Calculated properties

## YCuSeS in P3m1
DFT (r2SCAN) results
optical permittivity ε_opt: 8.09
ionic dielectric constant: 6.41
RI: 2.84
optical birefringence: 0.061
below-gap reflectance: 0.230
electronic polarizability volume: 14.6 Å³ per formula unit

## MgTiO3 in P-1, at 600 K
DFT (r2SCAN) results
κ_L,a: 8.2 W/(m K)
lattice thermal conductivity along the b axis: 7.2 W/(m K)
c-axis lattice thermal conductivity: 4.6 W/(m K)

## B2 ScAg
DFT (r2SCAN) results
Δ_SC: 0.027 meV
London length λ_L: 44 nm
SC coherence length (ξ): 3100 nm
γ (with electron-phonon mass enhancement): 4.5 mJ/(K² mol of formula units)
spin-summed density of states at the Fermi energy: 0.68 per eV per atom
plasma frequency: 5.4 eV

## SrGd2O4 in Pnma
DFT (r2SCAN) results
thermal expansion coefficient along the a axis at room temperature: 18.3 ×10⁻⁶ K⁻¹
b-axis CTE at room temperature: 8.2 ×10⁻⁶ K⁻¹
linear thermal expansion coefficient along the c axis at room temperature: 7.9 ×10⁻⁶ K⁻¹

## copper(I) orthovanadate in I-42m, no. 121, electron carriers
HSE06 with spin–orbit coupling results
Seebeck coefficient S at T = 600 K and doping concentration 1e+18 cm⁻³: -593 uV/K
Seebeck coefficient S at T = 600 K and doping concentration 1e+19 cm⁻³: -398 uV/K
Seebeck coefficient S at T = 600 K and doping concentration 1e+20 cm⁻³: -229 uV/K
Seebeck coefficient S at T = 600 K and doping concentration 1e+21 cm⁻³: -132 uV/K

## ScVO4 in P2/c, at 300 K
DFT (r2SCAN) results
median phonon group velocity (heat-carrying modes, minimum-κ direction): 2.1 km s⁻¹
median lifetime of heat-carrying phonons along the direction of lowest thermal conductivity: 0.75 ps

## La1 Rh1 in Cmcm, no. 63
DFT (r2SCAN) results
plasma frequency: 3.0 eV
⟨v_F²⟩^(1/2): 0.51 ×10⁶ m/s
electron–phonon coupling-weighted log-average phonon energy ħω_log: 8.5 meV
Allen–Dynes root-mean-square phonon frequency ω_2: 10 meV
product λ⟨ω²⟩ of electron-phonon coupling strength and mean-square phonon energy: 23 meV²
phonon energy at 50% of the integrated e-ph coupling strength λ: 9.2 meV

## MgTe6O13 in R-3, at 300 K
DFT (r2SCAN) results
κ_L: 1.7 W/(m K)
lattice thermal conductivity κ_l in the absence of isotopic disorder: 1.7 W/(m K)
lattice thermal conductivity at a grain size of 100 nm: 1.3 W/(m K)
lattice component of thermal diffusivity: 0.74 mm²/s
constant-volume heat capacity: 2.27 MJ/(m³ K)
specific-heat-weighted anharmonic phonon linewidth in percent of frequency: 3.4

## Bi2 Fe1 O8 Pd3 in P-1, no. 2
r2SCAN+U results
average self-force constant of Bi: 146 N/m
average self-force constant of Fe: 213 N/m
average self-force constant of Pd: 383 N/m
average self-force constant of O: 192 N/m

## Te4 V5 in C2/m, no. 12
DFT (r2SCAN) results
remark: without LO-TO splitting
highest-frequency Γ mode without LO–TO splitting: 277 cm-1

## C₁₆H₂₀MnN₈O₆ in P-1, no. 2
r2SCAN+rVV10 and HSE06 results
wavenumber of the most intense infrared band: 3359 cm-1
intensity of the strongest IR band: 5859 km/mol
IR intensity summed over all modes: 20398 km/mol
maximum polar-mode LO frequency ω_LO: 3388 cm-1

## O6 Sr1 Te1 Ti1 in P-31c, no. 163, evaluated at temperature T = 300 K
DFT (r2SCAN) results
κ_L,a: 6.8 W/(m K)
lattice thermal conductivity along the b axis: 6.8 W/(m K)
c-axis lattice thermal conductivity: 3.9 W/(m K)

## Si-wadeite (potassium tetrasilicate), evaluated at temperature T = 300 K
DFT (r2SCAN) results
frequency below which phonons contribute 50% of κ_L in 100 nm grains: 102 cm-1
frequency below which phonons contribute 90% of κ_L in 100 nm grains: 413 cm-1

## Eu1 P1 Se3 in P2₁/c, no. 14, evaluated at temperature T = 300 K
r2SCAN+rVV10 results
frequency below which phonons contribute 50% of κ_L in 100 nm grains: 32 cm-1
frequency below which phonons contribute 90% of κ_L in 100 nm grains: 81 cm-1

## Sb1 Se2 in C2/m, no. 12
r2SCAN with spin–orbit coupling results
remark: The undoped crystal's own electrons and holes change the coefficient by 10 μV/K or more up to 10¹⁹ per cm³ at 900 K, and the second set's often at heavier doping and lower temperature too. Those values hang on the gap, and on giving electrons and holes the same relaxation time. r2SCAN usually makes a gap too narrow. HSE06 gives these bands a gap of 1.14 eV
ratio of electrical conductivity to relaxation time along the highest-conductivity axis at 600 K without doping: 0.0037 ×10¹⁸ per Ω m s
ratio of electrical conductivity to relaxation time along the highest-conductivity axis at 900 K without doping: 0.11 ×10¹⁸ per Ω m s
σ_2/τ (undoped, 600 K): 0.0032 ×10¹⁸ per Ω m s
σ_2/τ (undoped, 900 K): 0.090 ×10¹⁸ per Ω m s
undoped σ/τ along the least conducting axis at 600 K: 0.0015 ×10¹⁸ per Ω m s
undoped σ/τ along the least conducting axis at 900 K: 0.049 ×10¹⁸ per Ω m s

## normal spinel dimagnesium titanate, evaluated at temperature T = 300 K
DFT (r2SCAN) results
frequency below which phonons contribute 50% of κ_L: 111 cm-1
frequency below which phonons contribute 90% of κ_L: 272 cm-1